At the LC-ωPBE-D3(BJ)/SMD//B3LYP-D4 level, the bond-breaking attack of HF with H₃O⁺ on the Si–Si bond of the Si model cluster SiHF₂-SiH₃ in water (3 more waters included explicitly, 1 mol dm⁻³ etchant with its components already associated, proceeds associatively) (remark: this method missed its lab check) shows a Gibbs energy of the reactant complex relative to the separated reactants (25 °C) of 37.0 kJ/mol, a Gibbs energy of the first transition state relative to the separated reactants (Si-F forms, 25 °C) of 40.8 kJ/mol, a Gibbs energy of the intermediate relative to the separated reactants (adduct, 25 °C) of 40.4 kJ/mol, a Gibbs energy of the second transition state relative to the separated reactants (Si-Si breaks and H transfer, 25 °C) of 130.4 kJ/mol and a Gibbs energy of the product complex relative to the separated reactants (25 °C) of -76.0 kJ/mol.
At the LC-ωPBE-D3(BJ)/SMD//B3LYP-D4 level, Hf–N bond cleavage in HfF₃-NHHf(OH)₃ (a cluster model of the oxidized hafnium nitride surface) by F⁻ in aqueous solution (extra explicit waters: 3, etchant: 1 M, path: new group binds to the metal first) (remark: this method missed its lab check; includes the metal's uptake of water; the metal may hold too few waters; forms with a further bridge, which can be much lower, were left out) shows a Gibbs energy of the reactant complex relative to the separated reactants (25 °C) of -162.6 kJ/mol, a Gibbs energy of the first transition state relative to the separated reactants (Hf-F forms, 25 °C) of -146.9 kJ/mol, a Gibbs energy of the intermediate relative to the separated reactants (with the bond whole and a new group other than water on the metal, 25 °C) of -235.3 kJ/mol, a Gibbs energy of the second transition state relative to the separated reactants (Hf-N breaks, 25 °C) of -133.1 kJ/mol and a Gibbs energy of the product complex relative to the separated reactants (25 °C) of -255.9 kJ/mol.
According to PBE0-D3(BJ)/SMD//B3LYP-D4, Si-O bond scission in SiF₃-OTi(OH)₃ (Ti silicate cluster model) by aqueous F⁻ (associative attack at 1 molar etchant, with 3 more water molecules included explicitly) (remark: this method missed its lab check; includes the metal's uptake of water; the metal may hold too few waters; forms with a further bridge, which can be much lower, were left out) has a Gibbs energy of the reactant complex relative to the separated reactants (25 °C) of 15.3 kJ/mol, a Gibbs energy of the first transition state relative to the separated reactants (Si-F forms, 25 °C) of 26.7 kJ/mol, a Gibbs energy of the first intermediate relative to the separated reactants (adduct, 25 °C) of -22.3 kJ/mol, a Gibbs energy of the second transition state relative to the separated reactants (Si-O forms, 25 °C) of 13.5 kJ/mol, a Gibbs energy of the second intermediate relative to the separated reactants (adduct, 25 °C) of -11.8 kJ/mol and a Gibbs energy of the third transition state relative to the separated reactants (H transfer, 25 °C) of -2.3 kJ/mol.
According to ωB97M-V/SMD//B3LYP-D4, Ti–N bond scission in TiF₃-NHTi(OH)₃ (oxidized Ti nitride surface cluster) by aqueous HF in the presence of H₃O⁺ (via initial addition of the incoming ligand to the metal, 1 M etchant as a preformed complex, 3 added explicit waters) (remark: this method missed its lab check; includes the metal's uptake of water; the metal may hold too few waters; forms with a further bridge, which can be much lower, were left out) has a Gibbs energy of the reactant complex relative to the separated reactants (25 °C) of -95.2 kJ/mol, a Gibbs energy of the first transition state relative to the separated reactants (Ti-F forms, 25 °C) of -78.9 kJ/mol, a Gibbs energy of the first intermediate relative to the separated reactants (with the bond whole and a new group other than water on the metal, 25 °C) of -87.0 kJ/mol, a Gibbs energy of the second intermediate relative to the separated reactants (with the bond whole and a new group other than water on the metal, 25 °C) of -138.4 kJ/mol, a Gibbs energy of the third transition state relative to the separated reactants (Ti-N breaks and H transfer, 25 °C) of -92.6 kJ/mol and a Gibbs energy of the product complex relative to the separated reactants (25 °C) of -210.8 kJ/mol.